Computed values

Crystal	Space group	Case	Theory	Result
Zr4BiSb	I4mm	-	r2SCAN	shear modulus of elasticity 26.1 GPa; elastic modulus 72.5 GPa; Poisson ratio (ν) 0.39; ρ_calc 8.27 g/cm3; bulk modulus −V(∂P/∂V) 108 GPa; universal elastic anisotropy index 4.0
nickel tantalum oxide NiTa₂O₆	P321, trigonal	-	r²SCAN+U	magnetization M 0.07 μB per atom
YAg2BiS4	P2/m	-	HSE06	calculated minimum direct energy gap 2.08 eV; calculated E_g (with SOC) 1.04 eV; calculated SOC-corrected minimum direct gap 1.80 eV
Y2FeIr3P4	P-4m2	193Ir Mössbauer spectrum	r2SCAN	mean isomer shift δ with respect to metallic iridium 0.41 mm/s
cesium tin fluoride Cs₂SnF₄	Cmcm, orthorhombic	-	r2SCAN	c-axis electron effective mass 0.24 mₑ; m_e*[010] 4.7 mₑ; effective electron mass in the a direction 6.8 mₑ
α-VAgO₃	C2/c, monoclinic	-	r2SCAN	splitting of the top two valence bands 0.20 eV
lithium europium silicide Li₂EuSi	Pmmn, orthorhombic	-	r2SCAN	magnetization M 1.75 μB per atom
cadmium tin arsenide Cd₂SnAs₄	Pnma, orthorhombic	-	r²SCAN+rVV10	V_zz(Cd) 8.37 ×10²¹ V/m²; cadmium electric field gradient (EFG) asymmetry parameter 0.33; V_zz(Sn) -2.61 ×10²¹ V/m²; tin electric field gradient (EFG) asymmetry parameter 0.18